First-principles data

elementary step CCCHC(O)CO* + * → CCCHCO* + CO* on Rh(100); rev-vdW-DF2 (remark: this method missed its lab check); activation energy from the adsorbed reactant: 0.24 eV
GaAs, complex formed by a gallium-on-arsenic antisite and a zinc dopant on a gallium site (Ga_As–Zn_Ga), charge 0, spin 1/2, about Cs symmetry, nucleus: As with 4 Ga at 2.45 to 2.46 Å, 8.03 Å from the atom with the most spin, mean of 2 alike; DFT-HSE06 (remark: probably depends on the cell's size; the isotropic part lacks core polarization; in a test radical the isotropic part was over 25% off the all-electron value); A_iso(⁷⁵As): 7.88 MHz; axial component T of the As-75 hyperfine tensor (A∥ = a_iso + 2T): 8.40 MHz
N occupying a lattice site of Si with additional H near the interface between a film of Si4O5N2 and its Si(001) substrate, 2.1 Å deep in Si, measured from interface 1; DFT-r2SCAN (remark: one site in one model; includes a wider rearrangement of the stack; the passivant doesn't stay bonded at the defect; not checked against measurements); energy required to remove the H atom to a free neutral atom at fixed defect charge +1: 1.83 eV; energy required to remove the H atom to a free neutral atom at fixed defect charge 0: 3.52 eV; Eb vs. free H atom (EF = EV of Si, positive if bound): 2.82 eV; binding energy Eb with respect to a free H atom (EF at Si mid-gap, Eb > 0 if bound): 3.20 eV; binding energy Eb with respect to a free H atom (EF at the Si CBM, Eb > 0 if bound): 3.52 eV
gaseous Ta(CH3CH2O)Cl4; ωB97X-D3(BJ); total dipole moment: 3.88 D
HfS2 (P-3m1) with 4.17% of the Hf sites occupied by V (6.2×10²⁰ cm⁻³), layered bulk, neutral dopants in a periodic supercell, undoped r2SCAN+rVV10 lattice parameters, without SOC; TASK on r²SCAN+rVV10 geometries (remark: not checked against measurements); computed ΔEg on doping (host-like band edges): -0.021 eV
amorphous In-Ga oxide (In:Ga = 1:2), In atom (neighbours O at 2.06, 2.12, 2.13 and 2.31 Å; nearest metal Ga at 3.11 Å; 2.02 Å from the defect) with the most spin in its sphere at an O vacancy (charge +1; the missing O was bonded to 1 In and 2 Ga; nearest metals Ga at 2.0 Å, In at 2.0 Å, Ga at 2.5 Å, Ga at 3.0 Å and Ga at 3.4 Å); LAK on r²SCAN geometries (remark: not checked against measurements; a learned potential made the glass; the isotropic part lacks core polarization; this form is never the stable one in HSE06); a_iso(¹¹⁵In): 3317 MHz; ¹¹⁵In HFCC (smallest-magnitude principal component): 3226 MHz; A_mid(¹¹⁵In) (hyperfine principal value of intermediate magnitude): 3231 MHz; ¹¹⁵In hyperfine coupling tensor principal component (largest in magnitude): 3494 MHz
HfZrO4 (space group Pc, No. 7), complex formed by a strontium dopant on a hafnium site and an oxygen vacancy (Sr_Hf–V_O), polar orthorhombic phase, Hf and Zr in alternate (001) planes, charge +1, spin 1/2, on the O site with 2 Hf and 1 Zr at a mean 2.11 Å, about C1 symmetry, nucleus: O with 1 Hf at 2.11 Å, 2 Zr at 2.17 to 2.18 Å and 1 Sr at 2.72 Å, 2.67 Å from the atom with the most spin; DFT-HSE06 (remark: this charge is never the stable one; the sign means little, as η is near 1); ¹⁷O quadrupolar coupling constant CQ: -1.64 MHz; η: 0.92
amorphous phase of In-Ga-Zn-O with 4:1:1 cation stoichiometry, O atom (bonded to 3 In and 1 Zn; 2.95 Å from the defect) at interstitial H (charge +1; as a hydroxyl; nearest metals In at 2.5 Å, In at 2.6 Å, In at 2.6 Å, In at 2.7 Å and Ga at 2.8 Å); DFT-r2SCAN (remark: such values missed their lab check; a learned potential made the glass); ¹⁷O C_Q: -0.47 MHz; quadrupole asymmetry parameter η: 0.55
acetylacetone (enol) adsorbed on GaN(10-10), with one OH on each top Ga and one H on each top N, coverage 1.01 per nm², intact; ωB97M-V//r²SCAN+rVV10 (remark: not checked against measurements); adsorption energy, defined as E(adsorbate/surface) − E(surface) − E(free adsorbate): -0.78 eV
low-density non-crystalline SiO2, reaction Si-O + H2 → Si-H + H-O of one molecule with one Si-O bond, representative scissile bond of 1.61 Å, attacked Si center 4-fold coordinated by O, departing O 2-fold by Si with a bond angle of 146°; PBE0-D3(BJ) on r²SCAN+rVV10 geometries (remark: barely checked against measurements; the glass is a bond-switching model; probably about 0.2 eV too low, to judge by coupled cluster on molecules; the attacked bond doesn't fully break); transition-state energy relative to the gas-phase molecule and pristine glass: 2.47 eV; barrier to reaction from the molecule's energetically most favourable state beside the bond: 2.58 eV
a shorted capacitor of polar (Pca21) Hf0.5Zr0.5O2 (001) between N-ended TiN(111) electrodes, 8 cation planes thick, ordered alloy, rock-salt TiN strained to fit the film, abrupt single-domain model, polarization counted from cubic fluorite, with 1 O added for each outermost cation at its top interface, polarized toward the top interface, at the interface that the polarization points toward; r²SCAN+rVV10 (remark: not checked against measurements; an electrode reconstructed; the film reconstructed here); N_contacts/A for O(film)–Ti(electrode): 18.9 per nm²; min. contact length (film O to electrode Ti): 1.80 Å; average O–Ti contact length (O in the film, Ti in the electrode): 2.01 Å; N_contacts/A for Hf(film)–N(electrode): 1.3 per nm²; min. contact length (film Hf to electrode N): 2.86 Å; average Hf–N contact length (Hf in the film, N in the electrode): 2.86 Å
T-phase (P42/nmc) HfO2 (112) film with 8 layers of metal ions and vacuum on both sides, 3 adsorbed HCl per face per 36 Å² surface unit cell, indices based on a 3.6 × 3.6 × 5.2 Å unit cell; r²SCAN+rVV10 (remark: not checked against measurements; it may have no barrier to the lower form; sensitive to the arrangement of H; only metastable); abs. face-to-face vacuum-level offset: 0.16 eV
the first transition state in the aqueous oxidation of the Si-Ge bond of Si(OH)3-GeH3 (a cluster model of SiGe) by H2SO5, 3 further explicit waters, etchant at 1 mol/L, its parts already together, multistep oxidation; at this point: Si-O forms and 2 H transfers; B3LYP-D4/C-PCM; interatomic distance r(Si-Ge) for the bond to the departing group: 2.381 Å; magnitude of the imaginary frequency ν‡: 75 cm^-1; incipient Si–O bond length: 2.305 Å; ∠(forming bond, bond to LG): 86 degrees
diffusion of the pair of substitutional As and a vacancy on Si sites along the (114)[1-10] symmetric tilt grain boundary in C11b MoSi2; RPBE (remark: not checked against measurements); energy barrier to migration along [1-10]: 2.17 eV; energy barrier to migration along [22-1]: 3.08 eV; minimum migration barrier over directions, relative to the bulk value: 1.34 eV; migration barrier in the easiest direction minus the bulk's, plus the segregation energy: -0.95 eV
amorphous Ga-Zn oxide (Ga:Zn = 1:1), Zn atom (bonded to 4 O; 2.57 Å from the defect) at interstitial H (charge +1; as a hydroxyl; nearest metals Ga at 2.4 Å, Zn at 2.6 Å, Ga at 2.7 Å, Zn at 2.9 Å and Ga at 3.1 Å); DFT-r2SCAN (remark: not checked against measurements; a learned potential made the glass; without the cell's charged background, about 0.2 eV higher per unit of positive charge; with the core hole its sign may differ); Zn 1s XPS binding energy shift (initial-state approximation) referenced to the mean of all Zn sites in the defect-free film: 0.59 eV; initial-state chemical shift of the Zn 1s XPS binding energy from the same atom's defect-free value: 0.34 eV
Ru(10-10) with 1.1×10¹⁴ Br/cm² on its terrace, etch step *Ru + *Br → RuBr(g) (the Ru is an adatom, and takes Br from the terrace), surface area of 0.92 nm² per cell; r²SCAN+rVV10 (remark: another form of the site takes a further ligand with no barrier; r2SCAN+rVV10's magnetism here may be an artefact; the open-shell product is less sure); zero-point vibrational energy correction to the reaction energy, final state the separated products: -0.04 eV